{"formula": "the reaction HCOOH* → HCO* + OH* on Ru(0001) precovered with 5.9 Cl per nm²", "case": "1.02 nm² cell", "xc": "harmonic transition-state theory on r2SCAN+rVV10//rev-vdW-DF2", "remark": "the same calculation in rev-vdW-DF2 missed its lab check on clean surfaces' barriers; the barrier may be too high, as the path starts above the reactants' lowest state; any barrier to entering the layer is left out", "log10 of the reactive uptake coefficient at 300 °C, excluding site blocking by the layer": -4.1}